Computed values

NiCu$_5$Al$_4$ (#156)
functional: WC
average DOS within approximately ±0.4 eV of the Fermi level: 0.496 states/eV per atom

spinel FeV$_2$O$_4$, Al substitutional on Fe (Al$_{\mathrm{Fe}}$), site fraction 1/4
functional: HISS
average DOS within approximately ±0.4 eV of the Fermi level: 0.011 states/eV per atom
M$_{tot}$ per cell: 5 Bohr magnetons
largest single-site spin moment (m$_{max}$): 3.506 Bohr magnetons

La$_2$Pt$_4$Al$_3$Sn (#115), neutral La-on-Al antisite defect (LaAl) (4-fold site), periodic cell with 30 atoms
functional: rev-vdW-DF2
average DOS within approximately ±0.4 eV of the Fermi level: 0.573 states/eV per atom

Pd$_4$Ag$_5$Sn$_3$ (#156), Li substitutional on Ag (LiAg) (site 2 of 5), site fraction 1/20
functional: GGA-PBEsol
average DOS within approximately ±0.4 eV of the Fermi level: 0.378 states/eV per atom